DFT results

crystal & theory & remark & 0 K thermochemical threshold energy [eV] \\
\hline
gas-phase dissociative ionization e⁻ + Zr(NH2)3(NMe2) → Zr(NH2)2(NMe2)⁺ + NH2 + 2 e⁻ & r²SCAN-D4//ωB97X-D3(BJ) & not checked against measurements & 9.52 \\
dissociative electron attachment to gas-phase TeO(OH)₂ producing TeO(OH)⁻ and OH & r²SCAN-D4//ωB97X-D3(BJ) & not checked against measurements & 1.55 \\
dissociative electron ionisation of isolated Ge(O)H₂ to Ge(O)H⁺ + H + 2e⁻ (cation rearranged) & ωB97M-V//ωB97X-D3(BJ) & not checked against measurements; unsure, as CCSD(T) disagrees & 8.28 \\
dissociative electron attachment to gas-phase RuF(CO)₄ producing RuF(CO)₃⁻ and CO & PBE0-D3(BJ)//ωB97X-D3(BJ) & not checked against measurements & -1.58 \\
F-atom loss on electron ionization of gaseous SiHF₂Cl (products: SiHFCl⁺ + F + 2 e⁻) & PBE0-D3(BJ)//ωB97X-D3(BJ) & not checked against measurements & 14.70 \\
the gas-phase dissociative electron attachment e⁻ + GeF4(NHMe2) → GeF4⁻ + HNMe2 & r²SCAN-D4//ωB97X-D3(BJ) & not checked against measurements & -0.52 \\
gas-phase dissociative ionization e⁻ + PH2(OtBu) → PH(OtBu)⁺ + H + 2 e⁻ & ωB97M-V//ωB97X-D3(BJ) & not checked against measurements & 10.53 \\
the gas-phase ion-pair formation e⁻ + SnMe3F → SnMe3⁺ + F⁻ + e⁻ & ωB97M-V//ωB97X-D3(BJ) & not checked against measurements & 8.30 \\
gas-phase dissociative electron attachment e⁻ + Al(MeCp)Me → Al(MeCp) + CH3⁻ & CCSD(T)//ωB97X-D3(BJ) & not checked against measurements & 0.95 \\
gas-phase dissociative electron attachment e⁻ + MoCl2(NMe2) → MoCl(NMe2) + Cl⁻ & CCSD(T)//ωB97X-D3(BJ) & not checked against measurements & 0.75 \\
gas-phase dissociative ionization e⁻ + GaMe(NH2)2 → Ga(NH2)2 + CH3⁺ + 2 e⁻ & ωB97M-V//ωB97X-D3(BJ) & not checked against measurements & 13.11 \\
the gas-phase dissociative electron attachment e⁻ + IrCp(NMe3) → Ir(NMe3)⁻ (as loosely held pieces) + Cp & r²SCAN-D4//ωB97X-D3(BJ) & not checked against measurements & 2.95 \\